rev-vdW-DF2//r²SCAN+rVV10 predicts that the etch step (*O)2SiF2 + CF3(g) → (*O)SiF2(CF3) + *O• (CF3• breaking the Si-O back bond, from the Si side) on amorphous SiO2 with 4.1 × 10¹⁴ F atoms/cm² (initial bond lengths of one Si at the site: Si–F 1.56, 1.58 Å and Si–O 1.60, 1.61 Å, 1.61 Å bond cleaved, 1.45 nm² cell) (remark: not checked against measurements; one patch of a glass that a learned potential made; one site of one small amorphous model; the surface is metastable, as it has a lower form) has an adsorption energy before reaction (negative if bound) of -0.25 eV.

ωB97X-D3(BJ) gives the first-order saddle point on the gas-phase protolysis pathway from ZrCl4 + CH3CH2OH to Zr(CH3CH2O)Cl3 + HCl (S = 0 pathway) a Zr-Cl distance (breaking bond) of 2.77 Å, a Zr-Cl Mayer bond order (breaking bond) of 0.41, a H-O distance (breaking bond) of 1.41 Å, a H-O Mayer bond order (breaking bond) of 0.21, a Zr-O distance (forming bond) of 2.00 Å and a Zr-O Mayer bond order (forming bond) of 0.77.

ωB97M-V/SMD//B3LYP-D4 gives TS-1 of the aqueous oxidation of the Ga–P bond of Ga(OH)2(H2O)–PH2 (cluster representing GaP) by H2O2 (1 further explicit water, etchant at 1 mol/L, multistep oxidation; at this point: Ga-O forms) a Ga-P Wiberg bond order (bond to the leaving group) of 0.93, an intrinsic atomic orbital charge on the central Ga of 1.09 e, an intrinsic atomic orbital charge on the leaving P of -0.23 e and a Ga-O Wiberg bond order (forming bond) of 0.07.

DFT (r2SCAN) predicts that Mn occupying Ni sites at the coincidence-lattice interface of NiAl(110) against Ta-terminated TaN(0001) (WC structure) (areal solute density 1/1.51 nm⁻², commensurate 13:20 surface cells, θ = 16.1°, ε(TaN) = 1.5%, -0.6%) (remark: not checked against measurements; an idealized interface, with no sites tried inside the TaN) has a segregation energy from a substitutional site in bulk NiAl (negative if bound) (most stable site) of -0.57 eV.

r²SCAN+rVV10 predicts that tetragonal (P42/nmc) HfO2 with Gd on 12.5% of the cation sites and F on 6.25% of the anion sites (stress-free, one quasi-random Hf28Gd4O60F4 cell) (remark: the tetragonal cell is distorted, and is tetragonal only on average) has an effective coordination number of Gd of 7.5, a mean bond length of Gd of 2.329 Å, an effective coordination number of Hf of 6.6, a mean bond length of Hf of 2.133 Å, an effective coordination number of O of 3.3 and a mean bond length of O of 2.147 Å.

ωB97M-V//ωB97X-D3(BJ) gives gaseous BCl2(hmds) (name: (bis(trimethylsilyl)amino)dichloroborane) a N 2p share of the orbital emptied by vertical ionization of 53 %, a C 2p share of the orbital emptied by vertical ionization of 24 %, a Cl 3p share of the orbital emptied by vertical ionization of 12 % and a root-mean-square radius of the orbital emptied by vertical ionization of 2.2 Å.

r²SCAN ΔSCF predicts that an In atom (with a share of the trapped electrons; neighbours O at 2.13, 2.17, 2.19 and 2.33 Å; nearest metal In at 2.98 Å; 3.35 Å from the defect) at interstitial H (charge -1; as a hydroxyl; nearest metals In at 2.4 Å, In at 2.5 Å, Zn at 2.6 Å, In at 2.7 Å and In at 2.8 Å) in a-InZnO (In:Zn = 2:1) (remark: not checked against measurements; a learned potential made the glass; it may ionize in a larger cell; metals trap two of the electrons, and in HSE06 such forms are almost never as stable as charge +1; includes a lasting rearrangement of the glass; without the cell's charged background, about 0.2 eV higher per unit of positive charge) has a core-level In 3d binding-energy shift (relative to its element's mean in the defect-free film) of -0.24 eV.

DFT (r2SCAN) gives interstitial F near the a-HfO2/a-InGaZn4O7 interface (1.9 Å into the amorphous InGaZn4O7 from interface 1, bonded to 2 Zn at charge -1) (remark: one site in one model; shallow levels aren't counted; includes a wider rearrangement of the stack; the defect moves or rebonds away from this site) a stable charge across the gap of amorphous InGaZn4O7 of -1 e.

LAK ΔSCF on r²SCAN geometries predicts that a Ga atom (with a share of the trapped electrons; neighbours O at 1.87, 1.88 and 1.95 Å; nearest metal In at 2.68 Å; 1.64 Å from the defect) at an O vacancy (charge 0; the missing O was bonded to 1 In and 2 Ga; nearest metals Ga at 1.6 Å, In at 1.7 Å, Ga at 2.2 Å, Zn at 2.9 Å and In at 3.1 Å) in amorphous oxide with a metal composition of In:Ga:Zn = 2:3:1 (remark: not checked against measurements; a learned potential made the glass) has a core-level Ga 2p binding-energy shift (relative to its element's mean in the defect-free film) of -0.42 eV.

HSE06 ΔSCF gives an added O atom (bonded to 2 Si at 1.61 to 1.62 Å with an angle of 162°; 2.0 Å into the Si from the interface) at interstitial O (charge 0; 2.0 Å into the Si from the interface) in a stack of SiO2 on Si(110) (remark: atoms' shifts narrowly missed their lab check; one small model of the interface; includes this model's interface dipole) a core-level O 1s binding-energy shift (relative to the mean line inside the amorphous SiO2 without the defect) of -1.38 eV.

LAK on r²SCAN geometries predicts that an O atom (bonded to 2 Ga and 1 Zn; 3.88 Å from the defect) at interstitial H (charge -1; as a hydroxyl; nearest metals Ga at 2.3 Å, Zn at 2.4 Å, Ga at 2.5 Å, Ga at 2.5 Å and Zn at 2.7 Å) in a-GaZnO (Ga:Zn = 2:1) (remark: such values missed their lab check; a learned potential made the glass; metals trap two of the electrons; includes a lasting rearrangement of the glass) has a quadrupole coupling C_Q of ¹⁷O of -4.96 MHz.

ωB97M-V/SMD//B3LYP-D4 gives the intermediate in the aqueous cleavage of the Si-B bond of SiH2(OH)-BH3⁻ (a cluster model of boron-doped silicon) by water (helped by NH3) (3 further explicit waters, etchant at 1 mol/L, direct path with no adduct; at this point: with the bond whole) a Si-B Wiberg bond order (bond to the leaving group) of 0.27, an intrinsic atomic orbital charge on the central Si of 1.24 e and an intrinsic atomic orbital charge on the leaving B of -0.35 e.